Calculated properties

An Al substitutional on Si adjacent to an As substitutional on Si in alpha-quartz silicon(IV) oxide [P3$_{2}$21, #154] (charge +1, spin 1/2, about C1 symmetry, nucleus: O with 2 Si at 1.60 to 1.63 Å, 2.62 Å from the atom with the most spin) was studied in DD-PBE0 on HSE06 geometries (remark: HSE06, which gave the structure, may spread the hole too far), where its isotropic ¹⁷O hyperfine coupling a equals -1.70 MHz, its axial ¹⁷O hyperfine coupling b (A∥ = a + 2b) equals -3.06 MHz, its quadrupole coupling eQVzz/h of ¹⁷O equals -5.35 MHz and its net spin on the atom (in its Voronoi cell) equals 0.014 electrons. An Au interstitial defect in monoclinic hafnium(IV) oxide (charge 0, spin 1/2, about C1 symmetry, nucleus: O with 3 Hf at 2.12 to 2.23 Å and 1 Au at 2.26 Å, 2.26 Å from the atom with the most spin) was studied in DD-PBE0 on HSE06 geometries (remark: this charge is never the stable one), where its isotropic ¹⁷O hyperfine coupling a equals -48.4 MHz, its axial ¹⁷O hyperfine coupling b (A∥ = a + 2b) equals -31.5 MHz, its quadrupole coupling eQVzz/h of ¹⁷O equals -2.73 MHz and its net spin on the atom (in its Voronoi cell) equals 0.183 electrons. Within PBEsol on HSE06 geometries, a C substitutional on Al adjacent to a vacancy on the Al sublattice in alpha-aluminum(III) oxide (charge 0, spin 1, about C1 symmetry, nucleus: O with 3 Al at 1.87 to 1.99 Å, with the most spin) (remark: the ground state is unsure) is found to have an isotropic ¹⁷O hyperfine coupling a of -12.1 MHz, an axial ¹⁷O hyperfine coupling b (A∥ = a + 2b) of -41.7 MHz, a quadrupole coupling eQVzz/h of ¹⁷O of -7.38 MHz and a net spin on the atom (in its Voronoi cell) of 0.545 electrons.